First-principles data

compound; symmetry; case; method; frequency of the lowest Γ-point optical mode (negative values denote imaginary frequencies) [cm-1]
cubic trilithium bismuthide; Fm-3m; under biaxial strain of +2.4% in the (001) plane; DFT-PBE; 144.0
hexagonal boron nitride (BN); P-6m2; -; rev-vdW-DF2; 48.85
cubic cobalt monoaluminide (CoAl); P2_13; -; PET-OMAD-S (machine-learned potential); 129.0
KCdI3; Pm-3m; at 4 GPa; CHGNet 0.3.0 (machine-learned potential); -47.52
Hf2WTiO8; Cmmm; -; PET-OMat-S (machine-learned potential); -258.6
orthorhombic ordered Sc0.25Al0.75N; Pmm2; -; DFT-PBE; 182.5
fluorite-type CoSi2; Fm-3m; -0.75% biaxial strain in the (111) plane; DFT-PBEsol; 343.6
orthorhombic B2NP; Cmm2; pressure: 6 GPa; PET-OMAD-S+D3(BJ) (machine-learned potential); -115.8